Computed values

At the DFT-HSE06 level, a near-interface Si dangling bond with three Si back-bonds at HfO2/Si(001) (0.6 Å into the Si from interface 1, the upper (001) face of Si against HfO2, total charge 0, reaction: Si-H + HF → Si-F + H2) (remark: one path at one site in one model; an end point may not be fully relaxed; not checked against measurements) shows an initial-state energy relative to the isolated neutral passivated site and gas-phase HF of 0.26 eV and an E(separated products) − E(separated reactants) of -0.62 eV.